Computed values

* Lu1 Re2 (P63/mmc): r2SCAN meta-GGA highest mode slope 2.6 cm-1/GPa, highest mode Gruneisen parameter 2.57, least Gruneisen parameter of modes from 50 cm-1 0.1, bulk modulus 228 GPa
* Al1 H1 O5 S1 (C2/c): r2SCAN meta-GGA highest mode slope 0.7 cm-1/GPa, highest mode Gruneisen parameter 0.01, least Gruneisen parameter of modes from 50 cm-1 -19.1, bulk modulus 83 GPa
* La1 Ni2 Si2 (I4/mmm): r2SCAN meta-GGA highest mode slope 3.5 cm-1/GPa, highest mode Gruneisen parameter 1.28, least Gruneisen parameter of modes from 50 cm-1 1.09, bulk modulus 121 GPa
* shcherbinaite (vanadia): r²SCAN+rVV10 highest mode slope -10.0 cm-1/GPa, highest mode Gruneisen parameter -0.46, least Gruneisen parameter of modes from 50 cm-1 -1.0, bulk modulus 48 GPa [lab value: bulk modulus 50 GPa]
* Mg3 Nb6 O11 (P-3m1): r2SCAN meta-GGA highest mode slope 4.3 cm-1/GPa, highest mode Gruneisen parameter 1.21, least Gruneisen parameter of modes from 50 cm-1 -0.67, bulk modulus 197 GPa
* zircon-type ZrSiO4: r2SCAN meta-GGA highest mode slope 5.6 cm-1/GPa, highest mode Gruneisen parameter 1.24, least Gruneisen parameter of modes from 50 cm-1 -5.6, bulk modulus 223 GPa [lab value: bulk modulus 227.9 GPa (zircon, single crystal, 298 K, adiabatic, nonmetamict)]
* Gd2S3-type yttrium(III) oxide: r2SCAN meta-GGA highest mode slope 4.3 cm-1/GPa, highest mode Gruneisen parameter 1.10, least Gruneisen parameter of modes from 50 cm-1 0.61, bulk modulus 153 GPa [lab value: Y2O3 (Ia-3): bulk modulus 145 GPa]
* CaAl2O4 (P63): r2SCAN meta-GGA highest mode slope 3.3 cm-1/GPa, highest mode Gruneisen parameter 0.30, least Gruneisen parameter of modes from 50 cm-1 -0.6, bulk modulus 81 GPa